InCdSbSe (R3m, rhombohedral) (with the lattice vectors of CdGaSbSe) was studied in HSE06, where its calculated direct band gap equals 0.536 eV.